{"compound": "Nb21S8", "space_group": "I4/m", "system": "temp. 300 K", "method": "DFT (r2SCAN)", "median speed of heat-carrying phonons along the highest-κ direction [km/s]": 2.2, "median phonon lifetime (heat-carrying modes, κ_max direction) [ps]": 11}
{"compound": "MgSr2P2", "space_group": "Cmc21", "system": "conduction-band electrons", "method": "r2SCAN+SOC", "Seebeck coefficient S at T = 600 K and doping concentration 1e+18 cm⁻³ [μV/K]": -503, "Seebeck coefficient S at T = 600 K and doping concentration 1e+19 cm⁻³ [μV/K]": -308, "Seebeck coefficient S at T = 600 K and doping concentration 1e+20 cm⁻³ [μV/K]": -141, "Seebeck coefficient S at T = 600 K and doping concentration 1e+21 cm⁻³ [μV/K]": -67}
{"compound": "inverse spinel copper ferrite", "space_group": "Imma", "method": "r2SCAN+U", "upper limit of the phonon spectrum [cm-1]": 701, "phonon band center [cm-1]": 348, "Debye temperature from the first moment of the phonon density of states [K]": 668, "width of the largest phonon bandgap [cm-1]": 0, "vibrational zero-point energy [meV per atom]": 64.8, "constant-volume specific heat capacity at 298 K [J/(g K)]": 0.567}
{"compound": "calcium magnesium oxide", "space_group": "Pmmn", "method": "DFT (r2SCAN)", "vibrational free energy at 50 K [meV per atom]": 62, "vibrational free energy at 100 K [meV per atom]": 61, "vibrational free energy at 200 K [meV per atom]": 54, "vibrational free energy at 298 K [meV per atom]": 39, "vibrational free energy at 600 K [meV per atom]": -43, "vibrational free energy at 1000 K [meV per atom]": -209}
{"compound": "Mg3WN3", "space_group": "Cmcm", "method": "r2SCAN+SOC", "remark": "The undoped crystal's own electrons and holes change the coefficient by 10 μV/K or more up to 10²⁰ per cm³ at 300 K, up to 10²⁰ at 600 K and up to 10²¹ at 900 K, and the second set's often at heavier doping and lower temperature too. Those values, of which some even have their sign reversed, hang on the overlap, and on giving electrons and holes the same relaxation time. r2SCAN can close a real gap", "intrinsic a-axis thermopower at 300 K [μV/K]": 20, "intrinsic a-axis thermopower at 600 K [μV/K]": 28, "intrinsic a-axis thermopower at 900 K [μV/K]": 27, "Seebeck coefficient along b at zero doping and T = 300 K [μV/K]": 6, "Seebeck coefficient along b at zero doping and T = 600 K [μV/K]": 6, "Seebeck coefficient along b at zero doping and T = 900 K [μV/K]": 8}
{"compound": "SnAg3F7", "space_group": "Cm", "method": "DFT (r2SCAN)", "remark": "signs depend on the cell's orientation", "electronic part of the linear electro-optic coefficient r11 [pm/V]": 2.31, "electronic part of the linear electro-optic coefficient r51 [pm/V]": -1.58, "electronic part of the linear electro-optic coefficient r23 [pm/V]": -0.56, "electronic part of the linear electro-optic coefficient r42 [pm/V]": -0.56, "electronic part of the linear electro-optic coefficient r21 [pm/V]": 0.58, "electronic part of the linear electro-optic coefficient r62 [pm/V]": 0.58}
{"compound": "HfPbTl2S4", "space_group": "C2/c", "method": "r2SCAN+rVV10", "remark": "without LO-TO splitting", "highest Γ-point phonon frequency [cm-1]": 325}
{"compound": "hexagonal dysprosia", "system": "temp. 600 K", "method": "DFT (r2SCAN)", "phonon frequency below which 50% of the heat is carried [cm-1]": 74, "phonon frequency below which 90% of the heat is carried [cm-1]": 387}
{"compound": "germanium monoxide", "space_group": "Pca21", "method": "r2SCAN+rVV10", "vibrational free energy at 50 K [meV per atom]": 55, "vibrational free energy at 100 K [meV per atom]": 53, "vibrational free energy at 200 K [meV per atom]": 40, "vibrational free energy at 298 K [meV per atom]": 20, "vibrational free energy at 600 K [meV per atom]": -82, "vibrational free energy at 1000 K [meV per atom]": -273}
{"compound": "MoNbSr2O6", "space_group": "C2/m", "method": "r2SCAN+U", "remark": "without LO-TO splitting", "highest Γ-point phonon frequency [cm-1]": 795}
{"compound": "ZnCa2PN", "space_group": "P21/m", "system": "hole-type charge carriers", "method": "HSE06+SOC", "Seebeck coefficient S at T = 900 K and doping concentration 1e+18 cm⁻³ [μV/K]": 595, "Seebeck coefficient S at T = 900 K and doping concentration 1e+19 cm⁻³ [μV/K]": 398, "Seebeck coefficient S at T = 900 K and doping concentration 1e+20 cm⁻³ [μV/K]": 211, "Seebeck coefficient S at T = 900 K and doping concentration 1e+21 cm⁻³ [μV/K]": 62}
{"compound": "SmBa2SbO6", "space_group": "Fm-3m", "method": "DFT (r2SCAN)", "remark": "has imaginary modes", "high-frequency dielectric constant ε∞": 3.99, "refr. index": 2.00, "birefringence": 0.000, "reflectance in the transparent region below the gap": 0.111, "clamped-ion polarisability [Å³ per formula unit]": 18.5, "highest longitudinal-optic (LO) polar mode frequency [cm-1]": 716}